Task: estimate the optB88-vdW//rev-vdW-DF2 result for the elementary step HCHO* → HCO* + H* on C2H5-covered Ru(0001) with 5.9 preadsorbed C2H5 per nm² (slab area 1.02 × 10⁻¹⁴ cm² per cell) (remark: the same calculation in rev-vdW-DF2 missed its lab check on clean surfaces' barriers; any barrier to entering the layer is left out).
Answer: TS energy vs. gas-phase reactant -0.62 eV

Task: estimate the RPBE//rev-vdW-DF2 result for H2O* → OH* + H* on Ir(111) at a MeCp precoverage of 1.9 nm⁻² (slab area 1.61 × 10⁻¹⁴ cm² per cell) (remark: any barrier to entering the layer is left out).
Answer: TS energy vs. gas-phase reactant 0.87 eV

Q: What does optB88-vdW//rev-vdW-DF2 give for the reaction Ru(acac)2(CO)2* → Ru(acac)2(CO)* + CO* on Al-terminated RuAl(100) precovered with 2.5 CH3 per nm² (1.61 nm² cell, acac: acetylacetonate) (remark: the same calculation in rev-vdW-DF2 missed its lab check on clean surfaces' barriers; any barrier to entering the layer is left out)?
A: The TS energy vs. gas-phase reactant is -3.99 eV.

Task: estimate the optB88-vdW//rev-vdW-DF2 result for the reaction (CH3)2NNH2* → CH3N(CH2)NH2* + H* on Mo(110) precovered with 2.7 CH2CHCH2 per nm² (1.12 nm² cell) (remark: the same calculation in rev-vdW-DF2 missed its lab check on clean surfaces' barriers; any barrier to entering the layer is left out).
Answer: TS energy vs. gas-phase reactant -0.59 eV

Task: estimate the RPBE//rev-vdW-DF2 result for CH3CH2CH2CH3_ads → CH3CH2CH2CH2_ads + H_ads on aluminum-terminated Ni2Al3(10-11).
Answer: TS energy vs. gas-phase reactant 1.33 eV

Task: estimate the rev-vdW-DF2 result for the elementary step NH3* → NH2* + H* on PF3-covered Rh(111) with 3.0 preadsorbed PF3 per nm² (slab area 1.01 × 10⁻¹⁴ cm² per cell) (remark: this method missed its lab check on clean surfaces' barriers; any barrier to entering the layer is left out).
Answer: TS energy vs. gas-phase reactant 0.14 eV

Task: estimate the RPBE//rev-vdW-DF2 result for the surface reaction Ni(CH2CHCH2)2* → Ni(CH2CHCH2)(CH2CHCH)* + H* on silicon-terminated NiSi2(111) precovered with 5.2 CH3/nm² (slab area 1.15 × 10⁻¹⁴ cm² per cell).
Answer: TS energy vs. gas-phase reactant 1.98 eV and difference in gas-referenced transition-state energy between the covered and clean surfaces (covered − clean) 2.09 eV

Q: What does RPBE//rev-vdW-DF2 give for the reaction Co(EtCp)2* → Co(EtCp)* + (EtCp)* on Si-terminated CoSi2(111) precovered with 5.4 Cl per nm² (slab area 1.49 × 10⁻¹⁴ cm² per cell) (remark: the saddle has no imaginary mode on a rigid slab; any barrier to entering the layer is left out; DFT didn't follow the whole path; the saddle is mainly another motion than the bond's breaking)?
A: The TS energy vs. gas-phase reactant is 2.10 eV.

Q: What does rev-vdW-DF2 give for AlCl* → Al* + Cl* bond scission on Al/Rh-terminated RhAl (110) pre-covered with 7.9 P nm⁻² (slab area 1.01 × 10⁻¹⁴ cm² per cell) (remark: this method missed its lab check on clean surfaces' barriers; the layer has a lower arrangement that the search missed; the barrier may be too high, as the path starts above the reactants' lowest state; the surface itself rearranges; counts from the reactant's rearranged layer; the top may be too high, as its layer is in a higher form than the reactant's; the search may have missed a lower arrangement of the layer)?
A: The TS energy vs. gas-phase reactant is -0.23 eV and the difference in gas-referenced transition-state energy between the covered and clean surfaces (covered − clean) is 1.87 eV.

Q: What does optB88-vdW//rev-vdW-DF2 give for the reaction Si3H8* → SiH3SiHSiH3* + H* on Ru/Si-terminated CsCl-type RuSi(110) with 6.2 CO per nm² preadsorbed (slab area 0.97 × 10⁻¹⁴ cm² per cell) (remark: the same calculation in rev-vdW-DF2 missed its lab check on clean surfaces' barriers; the barrier may be too high, as the path starts above the reactants' lowest state)?
A: The TS energy vs. gas-phase reactant is -0.26 eV and the difference in gas-referenced transition-state energy between the covered and clean surfaces (covered − clean) is 2.61 eV.

Task: estimate the rev-vdW-DF2 result for the elementary step WCl6* → WCl5* + Cl* on tetragonal WSi2(112) (Si termination) with CH3 pre-adsorbed at 4.8 per nm² (slab area 1.24 × 10⁻¹⁴ cm² per cell) (remark: this method missed its lab check on clean surfaces' barriers; the barrier may be too high, as the path starts above the reactants' lowest state; the layer rearranges into a higher form than its reference, and a lower one may exist; any barrier to entering the layer is left out).
Answer: TS energy vs. gas-phase reactant -0.25 eV

Task: estimate the rev-vdW-DF2 result for CoCl2* → CoCl* + Cl* on Al/Co-terminated CoAl(110) with 5.5 preadsorbed C2H5 per nm² (slab area 0.91 × 10⁻¹⁴ cm² per cell) (remark: this method missed its lab check on clean surfaces' barriers; the saddle has no imaginary mode on a rigid slab; the layer rearranges into a higher form than its reference, and a lower one may exist; the search may have missed a lower arrangement of the layer).
Answer: TS energy vs. gas-phase reactant -1.81 eV

Q: What does rev-vdW-DF2 give for the reaction Ni(iPr-dad)2* → Ni(iPr-dad)* + iPr-dad* on Ni/Si-terminated NiSi(111) precovered with 2.6 H per nm² (1.54 nm² cell, iPr-dad: 1,4-diisopropyl-1,4-diazabutadiene) (remark: this method missed its lab check on clean surfaces' barriers; the layer rearranges into a higher form than its reference, and a lower one may exist; any barrier to entering the layer is left out; DFT didn't follow the whole path; the saddle is mainly another motion than the bond's breaking)?
A: The TS energy vs. gas-phase reactant is -0.37 eV.

Q: What does optB88-vdW//rev-vdW-DF2 give for the reaction SiCl2* → SiCl* + Cl* on Si-terminated Mo3Si(110) precovered with 14.8 F per nm² (1.35 nm² cell) (remark: the same calculation in rev-vdW-DF2 missed its lab check on clean surfaces' barriers; the layer has a lower arrangement that the search missed; the barrier may be too high, as the path starts above the reactants' lowest state; the surface itself rearranges; counts from the reactant's rearranged layer; the top may be too high, as its layer is in a higher form than the reactant's; may include a further rebuilding of the surface; any barrier to entering the layer is left out; only an estimate, as no saddle converged)?
A: The TS energy vs. gas-phase reactant is -0.32 eV.